1. SnPdTi<sub>6</sub> (Pm-3, #200), neutral Ti vacancy defect, 32-atom cell: r²SCAN+D3(BJ)-ATM+SOC electronic DOS in a window of about ±0.4 eV centered on the Fermi energy 1.200 states/eV per atom
2. Y<sub>6</sub>CSe<sub>5</sub> (C2/m, #12), neutral interstitial Se, 36-atom cell: MGGAC electronic DOS in a window of about ±0.4 eV centered on the Fermi energy 0.328 states/eV per atom
3. ordered PtSe<sub>1.4</sub>Te<sub>0.6</sub> (P1, #1), Sb replacing Te (site 3 of 3), 1 in 6: rev-vdW-DF2 electronic DOS in a window of about ±0.4 eV centered on the Fermi energy 0.283 states/eV per atom
4. Ta (Im-3m): SOGGA11 electronic DOS in a window of about ±0.4 eV centered on the Fermi energy 1.323 states/eV per atom
5. SnTi<sub>2</sub> (P6<sub>3</sub>/mmc, #194), Bi replacing Sn, 1 in 12: r²SCAN+SOC (remark: doubtful: the average over energy may be far from the value at the Fermi level itself, and can even change the other way) electronic DOS in a window of about ±0.4 eV centered on the Fermi energy 0.857 states/eV per atom
6. Hf3Cu4Si2 (P-62m), neutral Si vacancy, 27-atom cell: SOGGA11 electronic DOS in a window of about ±0.4 eV centered on the Fermi energy 0.467 states/eV per atom
7. ZnCuAs (P6<sub>3</sub>mc, #186): DFT-r2SCAN electronic DOS in a window of about ±0.4 eV centered on the Fermi energy 0.073 states/eV per atom
8. AlGa<sub>2</sub>Co<sub>3</sub> (P4/mmm, #123), neutral interstitial N, 24-atom cell: HSEsol electronic DOS in a window of about ±0.4 eV centered on the Fermi energy 0.261 states/eV per atom, spin polarization P close to the Fermi level 3.42 %, net μ<sub>spin</sub> per cell 9.095 μB, largest local magnetic moment (spin contribution) 1.238 μB
9. InCo<sub>8</sub>Zr<sub>3</sub> (P3m1, #156): N12 electronic DOS in a window of about ±0.4 eV centered on the Fermi energy 1.354 states/eV per atom, spin polarization P close to the Fermi level -29.72 %, largest local magnetic moment (spin contribution) 0.820 μB
10. Y2FeZnC (P4/mmm), neutral Y-on-Zn antisite, 30-atom cell: DFT-r2SCAN electronic DOS in a window of about ±0.4 eV centered on the Fermi energy 0.542 states/eV per atom, spin polarization P close to the Fermi level -15.85 %, largest local magnetic moment (spin contribution) 1.444 μB
11. Hf4ZrS9Te (P3m1), neutral S vacancy (site 8 of 9), 45-atom cell: rVV10 electronic DOS in a window of about ±0.4 eV centered on the Fermi energy 0.322 states/eV per atom
12. Sn<sub>2</sub>Ni<sub>3</sub>Au<sub>2</sub> (R-3m, #166): MS-B86bl electronic DOS in a window of about ±0.4 eV centered on the Fermi energy 0.489 states/eV per atom